sinoite (Si$_{2}$ON$_{2}$), interstitial tantalum, in the growth that favours it most, with chemical potentials relative to the elements of -0.77 eV for Ta
functional: r²SCAN with HSE06 band edges
remark: a lower state may be missing; an unsure finite-size correction; not checked against measurements
defect formation energy ΔH$_{D}$,q (q = +4, E$_{F}$ = E$_{V}$): -1.85 eV
defect formation energy ΔH$_{D}$,q (q = +3, E$_{F}$ = E$_{V}$): -1.58 eV
defect formation energy ΔH$_{D}$,q (q = +2, E$_{F}$ = E$_{V}$): 0.47 eV
defect formation energy ΔH$_{D}$,q (q = -3, E$_{F}$ = E$_{V}$): 23.46 eV
defect formation energy ΔH$_{D}$,q (q = -4, E$_{F}$ = E$_{V}$): 30.67 eV
energy of defect formation with the Fermi level at the gap centre: 7.09 eV

AlSb, interstitial tungsten, in the growth that favours it most, with chemical potentials relative to the elements of 0 eV for W
functional: r²SCAN+rVV10 with HSE06 band edges
remark: a lower state may be missing; the defect may not keep this charge in a larger cell; an unsure finite-size correction; not checked against measurements
defect formation energy ΔH$_{D}$,q (q = +3, E$_{F}$ = E$_{V}$): 3.51 eV

B-Ta2O5 in C2/c, Se on O's site, on the 8f site with 2 Ta neighbours at a mean 1.92 Å, with the pure elements as reservoirs
functional: HSE06
remark: an unsure finite-size correction; not checked against measurements
defect formation energy ΔH$_{D}$,q (q = +6, E$_{F}$ = E$_{V}$): -9.18 eV

ordered Sc$_{0.125}$Al$_{0.875}$N in Cm, #8, interstitial phosphorus, an ordered alloy, in the growth that favours it most, with chemical potentials relative to the elements of -0.12 eV for P
functional: r²SCAN with HSE06 band edges
remark: a lower state may be missing; the host itself is unstable; the chemical potentials are unsure; an unsure finite-size correction; not checked against measurements
defect formation energy ΔH$_{D}$,q (q = +4, E$_{F}$ = E$_{V}$): -1.81 eV
defect formation energy ΔH$_{D}$,q (q = +3, E$_{F}$ = E$_{V}$): -1.24 eV

GaAs, iodine-on-arsenic substitution, in the growth that favours it most, with chemical potentials relative to the elements of -1.06 eV for I and -0.9 eV for As
functional: r²SCAN with HSE06 band edges + a hydrogenic model with r²SCAN's band mass
remark: not converged with the cell's size; not checked against measurements
defect formation energy ΔH$_{D}$,q (q = +1, E$_{F}$ = E$_{V}$): 1.95 eV
defect formation energy ΔH$_{D}$,q (q = 0, E$_{F}$ = E$_{V}$): 3.30 eV

ordered Hf$_{0.5}$Zr$_{0.5}$O$_{2}$ in P2$_{1}$, #4, gold-on-zirconium substitution, an ordered alloy, with the pure elements as reservoirs
functional: HSE06
remark: a hybrid suits this metal reservoir poorly; not checked against measurements
defect formation energy ΔH$_{D}$,q (q = -3, E$_{F}$ = E$_{V}$): 20.93 eV

wurtzite InN in P63mc, Mg on In's site, with chemical potentials relative to the elements of -1.4 eV for Mg and 0 eV for In
functional: r²SCAN with HSE06 band edges + a hydrogenic model with r²SCAN's band mass
remark: an unsure finite-size correction; not checked against measurements
defect formation energy ΔH$_{D}$,q (q = 0, E$_{F}$ = E$_{V}$): 1.90 eV

GaInZnO$_{4}$ in R3m, #160, tungsten-on-gallium substitution, in the growth that favours it most, with chemical potentials relative to the elements of -0.36 eV for W and -0.8 eV for Ga
functional: r²SCAN with HSE06 band edges
remark: not checked against measurements
defect formation energy ΔH$_{D}$,q (q = +2, E$_{F}$ = E$_{V}$): -3.61 eV

zinc-blende GaSb in F-43m, B on Sb's site, in the growth that favours it most, with chemical potentials relative to the elements of 0 eV for B and -0.42 eV for Sb
functional: r²SCAN+rVV10 with HSE06 band edges + a hydrogenic model with r²SCAN's band mass
remark: an unsure finite-size correction; not checked against measurements
defect formation energy ΔH$_{D}$,q (q = 0, E$_{F}$ = E$_{V}$): 2.18 eV
defect formation energy ΔH$_{D}$,q (q = -1, E$_{F}$ = E$_{V}$): 2.20 eV

wurtzite ZnO in P63mc, interstitial Fe, in the growth that favours it most, with chemical potentials relative to the elements of 0 eV for Fe
functional: r²SCAN with HSE06 band edges
remark: a lower state may be missing; an unsure finite-size correction; not checked against measurements
defect formation energy ΔH$_{D}$,q (q = +3, E$_{F}$ = E$_{V}$): -2.35 eV

zinc-blende InSb in F-43m, Ge on Sb's site, in the growth that favours it most, with chemical potentials relative to the elements of 0 eV for Ge and -0.41 eV for Sb
functional: r²SCAN+rVV10 with HSE06 band edges
remark: an unsure finite-size correction; not checked against measurements
defect formation energy ΔH$_{D}$,q (q = -1, E$_{F}$ = E$_{V}$): 0.67 eV
energy of defect formation with the Fermi level at the gap centre: 0.48 eV

rutile TiO$_{2}$ in P4$_{2}$/mnm, #136, interstitial fluorine, in the growth that favours it most, with chemical potentials relative to the elements of -2.72 eV for F
functional: r²SCAN with HSE06 band edges
remark: a lower state may be missing; not checked against measurements
defect formation energy ΔH$_{D}$,q (q = -1, E$_{F}$ = E$_{V}$): 4.68 eV

rhombohedral TiBaO$_{3}$, arsenic-on-barium substitution, in the growth that favours it most, with chemical potentials relative to the elements of 0 eV for As and -4.49 eV for Ba
functional: r²SCAN with HSE06 band edges
remark: not checked against measurements
defect formation energy ΔH$_{D}$,q (q = +3, E$_{F}$ = E$_{V}$): -2.44 eV
defect formation energy ΔH$_{D}$,q (q = +2, E$_{F}$ = E$_{V}$): -1.98 eV
defect formation energy ΔH$_{D}$,q (q = +1, E$_{F}$ = E$_{V}$): -1.55 eV
energy of defect formation with the Fermi level at the gap centre: 0.43 eV

α-Si$_{3}$N$_{4}$, interstitial tantalum, in the growth that favours it most, with chemical potentials relative to the elements of -0.8 eV for Ta
functional: r²SCAN with HSE06 band edges
remark: a lower state may be missing; not checked against measurements
defect formation energy ΔH$_{D}$,q (q = +2, E$_{F}$ = E$_{V}$): 0.57 eV
defect formation energy ΔH$_{D}$,q (q = +1, E$_{F}$ = E$_{V}$): 3.35 eV
defect formation energy ΔH$_{D}$,q (q = 0, E$_{F}$ = E$_{V}$): 8.25 eV
defect formation energy ΔH$_{D}$,q (q = -1, E$_{F}$ = E$_{V}$): 12.78 eV
defect formation energy ΔH$_{D}$,q (q = -2, E$_{F}$ = E$_{V}$): 17.93 eV
defect formation energy ΔH$_{D}$,q (q = -3, E$_{F}$ = E$_{V}$): 23.58 eV

C in Fd$\bar{3}$m, #227, interstitial magnesium, in the growth that favours it most, with chemical potentials relative to the elements of -0.03 eV for Mg
functional: r²SCAN with HSE06 band edges
remark: a lower state may be missing; not checked against measurements
defect formation energy ΔH$_{D}$,q (q = +1, E$_{F}$ = E$_{V}$): 14.96 eV
defect formation energy ΔH$_{D}$,q (q = 0, E$_{F}$ = E$_{V}$): 18.06 eV
energy of defect formation with the Fermi level at the gap centre: 17.61 eV

zinc-blende CdS in F-43m, Zr on Cd's site, in the growth that favours it most, with chemical potentials relative to the elements of -2.26 eV for Zr and 0 eV for Cd
functional: r²SCAN with HSE06 band edges + a polaron self-interaction correction
remark: not checked against measurements
defect formation energy ΔH$_{D}$,q (q = +1, E$_{F}$ = E$_{V}$): -0.35 eV

rhombohedral NbLiO$_{3}$ in R3c, #161, interstitial molybdenum, in the growth that favours it most, with chemical potentials relative to the elements of 0 eV for Mo
functional: r²SCAN with HSE06 band edges
remark: a lower state may be missing; the guest may have taken a host atom's site; not checked against measurements
defect formation energy ΔH$_{D}$,q (q = +3, E$_{F}$ = E$_{V}$): -9.25 eV

α-GeTe in R3m, #160, beryllium-on-germanium substitution, in the growth that favours it most, with chemical potentials relative to the elements of -0.84 eV for Be and 0 eV for Ge
functional: r²SCAN+rVV10 with HSE06 band edges
remark: not checked against measurements
defect formation energy ΔH$_{D}$,q (q = 0, E$_{F}$ = E$_{V}$): 0.84 eV
defect formation energy ΔH$_{D}$,q (q = -2, E$_{F}$ = E$_{V}$): 2.64 eV
energy of defect formation with the Fermi level at the gap centre: 0.84 eV

GaP, ruthenium-on-gallium substitution, in the growth that favours it most, with chemical potentials relative to the elements of -0.64 eV for Ru and -0.34 eV for Ga
functional: r²SCAN with HSE06 band edges
remark: not checked against measurements
defect formation energy ΔH$_{D}$,q (q = +1, E$_{F}$ = E$_{V}$): 1.25 eV
defect formation energy ΔH$_{D}$,q (q = 0, E$_{F}$ = E$_{V}$): 2.06 eV
defect formation energy ΔH$_{D}$,q (q = -1, E$_{F}$ = E$_{V}$): 3.46 eV
defect formation energy ΔH$_{D}$,q (q = -2, E$_{F}$ = E$_{V}$): 5.57 eV
energy of defect formation with the Fermi level at the gap centre: 2.06 eV

3C-SiC in F-43m, interstitial B, in the growth that favours it most, with chemical potentials relative to the elements of -0.03 eV for B
functional: r²SCAN with HSE06 band edges
remark: a lower state may be missing; not checked against measurements
defect formation energy ΔH$_{D}$,q (q = +2, E$_{F}$ = E$_{V}$): 2.50 eV
defect formation energy ΔH$_{D}$,q (q = +1, E$_{F}$ = E$_{V}$): 4.19 eV
defect formation energy ΔH$_{D}$,q (q = -1, E$_{F}$ = E$_{V}$): 9.24 eV

ordered InAs$_{0.25}$P$_{0.75}$ in P$\bar{4}$3m, #215, interstitial oxygen, an ordered alloy, in the growth that favours it most, with chemical potentials relative to the elements of -3.27 eV for O
functional: r²SCAN+rVV10 with HSE06 band edges
remark: a lower state may be missing; not checked against measurements
defect formation energy ΔH$_{D}$,q (q = +2, E$_{F}$ = E$_{V}$): 2.55 eV
defect formation energy ΔH$_{D}$,q (q = 0, E$_{F}$ = E$_{V}$): 1.90 eV
defect formation energy ΔH$_{D}$,q (q = -2, E$_{F}$ = E$_{V}$): 4.29 eV
energy of defect formation with the Fermi level at the gap centre: 1.90 eV

α-CaF$_{2}$, boron-on-calcium substitution, in the growth that favours it most, with chemical potentials relative to the elements of 0 eV for B and -4.27 eV for Ca
functional: r²SCAN with HSE06 band edges
remark: a lower state may be missing; the defect may not keep this charge in a larger cell; an unsure finite-size correction; not checked against measurements
defect formation energy ΔH$_{D}$,q (q = -5, E$_{F}$ = E$_{V}$): 47.84 eV

m-ZrO$_{2}$, interstitial potassium, in the growth that favours it most, with chemical potentials relative to the elements of -0.01 eV for K
functional: r²SCAN with HSE06 band edges
remark: a lower state may be missing; not checked against measurements
defect formation energy ΔH$_{D}$,q (q = +1, E$_{F}$ = E$_{V}$): 1.10 eV
energy of defect formation with the Fermi level at the gap centre: 3.70 eV

B4C in Cm, interstitial Zn, in the growth that favours it most, with chemical potentials relative to the elements of 0 eV for Zn
functional: r²SCAN with HSE06 band edges
remark: a lower state may be missing; not checked against measurements
defect formation energy ΔH$_{D}$,q (q = +2, E$_{F}$ = E$_{V}$): 1.62 eV
defect formation energy ΔH$_{D}$,q (q = +1, E$_{F}$ = E$_{V}$): 4.36 eV
defect formation energy ΔH$_{D}$,q (q = 0, E$_{F}$ = E$_{V}$): 6.27 eV
defect formation energy ΔH$_{D}$,q (q = -1, E$_{F}$ = E$_{V}$): 9.65 eV
defect formation energy ΔH$_{D}$,q (q = -2, E$_{F}$ = E$_{V}$): 12.63 eV
energy of defect formation with the Fermi level at the gap centre: 5.42 eV

rhombohedral AlF$_{3}$, interstitial chlorine, in the growth that favours it most, with chemical potentials relative to the elements of -1.2 eV for Cl
functional: r²SCAN with HSE06 band edges
remark: a lower state may be missing; not checked against measurements
defect formation energy ΔH$_{D}$,q (q = +1, E$_{F}$ = E$_{V}$): 2.58 eV
defect formation energy ΔH$_{D}$,q (q = 0, E$_{F}$ = E$_{V}$): 5.80 eV
energy of defect formation with the Fermi level at the gap centre: 5.80 eV

FeSi-type RuSi in P213, interstitial Ni, in the growth that favours it most, with chemical potentials relative to the elements of -0.26 eV for Ni
functional: r²SCAN with HSE06 band edges
remark: an unsure finite-size correction; a lower state may be missing; not checked against measurements
defect formation energy ΔH$_{D}$,q (q = 0, E$_{F}$ = E$_{V}$): 3.03 eV
energy of defect formation with the Fermi level at the gap centre: 3.03 eV

InP, iridium-on-indium substitution, in the growth that favours it most, with chemical potentials relative to the elements of -1.09 eV for Ir and -0.02 eV for In
functional: r²SCAN+rVV10 with HSE06 band edges
remark: not checked against measurements
defect formation energy ΔH$_{D}$,q (q = +2, E$_{F}$ = E$_{V}$): 2.05 eV
defect formation energy ΔH$_{D}$,q (q = +1, E$_{F}$ = E$_{V}$): 2.37 eV
defect formation energy ΔH$_{D}$,q (q = 0, E$_{F}$ = E$_{V}$): 3.15 eV
defect formation energy ΔH$_{D}$,q (q = -1, E$_{F}$ = E$_{V}$): 4.23 eV
defect formation energy ΔH$_{D}$,q (q = -2, E$_{F}$ = E$_{V}$): 5.88 eV
defect formation energy ΔH$_{D}$,q (q = -3, E$_{F}$ = E$_{V}$): 8.01 eV

α-TeO$_{2}$, phosphorus-on-oxygen substitution, in the growth that favours it most, with chemical potentials relative to the elements of -4.32 eV for P and -1.58 eV for O
functional: r²SCAN with HSE06 band edges
remark: an unsure finite-size correction; not checked against measurements
defect formation energy ΔH$_{D}$,q (q = +5, E$_{F}$ = E$_{V}$): -5.09 eV

h-BN in P6$_{3}$/mmc, #194, sodium-on-boron substitution, in the growth that favours it most, with chemical potentials relative to the elements of -0.05 eV for Na and -1.77 eV for B
functional: r²SCAN+rVV10 with HSE06 band edges
remark: not converged with the cell's size; the defect may not keep this charge in a larger cell; not checked against measurements
defect formation energy ΔH$_{D}$,q (q = +1, E$_{F}$ = E$_{V}$): 6.03 eV

bixbyite Y$_{2}$O$_{3}$, aluminum-on-yttrium substitution, on the 8a site with 6 O neighbours at a mean 2.28 Å, in the growth that favours it most, with chemical potentials relative to the elements of -6.86 eV for Al and -8.04 eV for Y
functional: r²SCAN with HSE06 band edges
remark: not checked against measurements
defect formation energy ΔH$_{D}$,q (q = +3, E$_{F}$ = E$_{V}$): 0.18 eV
defect formation energy ΔH$_{D}$,q (q = +2, E$_{F}$ = E$_{V}$): 0.65 eV
defect formation energy ΔH$_{D}$,q (q = 0, E$_{F}$ = E$_{V}$): 1.99 eV
energy of defect formation with the Fermi level at the gap centre: 1.99 eV

ordered In$_{0.125}$Al$_{0.875}$N in Cm, #8, erbium-on-indium substitution, an ordered alloy, with chemical potentials relative to the elements of 0 eV for Er and 0 eV for In
functional: r²SCAN with HSE06 band edges
remark: the guest's 4f shell is frozen; not checked against measurements
defect formation energy ΔH$_{D}$,q (q = 0, E$_{F}$ = E$_{V}$): -2.23 eV
energy of defect formation with the Fermi level at the gap centre: -2.23 eV

ferroelectric orthorhombic HfO$_{2}$, interstitial argon, in the growth that favours it most, with chemical potentials relative to the elements of 0 eV for Ar
functional: r²SCAN with HSE06 band edges
remark: a lower state may be missing; the guest may have taken a host atom's site; not checked against measurements
defect formation energy ΔH$_{D}$,q (q = +3, E$_{F}$ = E$_{V}$): 3.74 eV
defect formation energy ΔH$_{D}$,q (q = +2, E$_{F}$ = E$_{V}$): 4.29 eV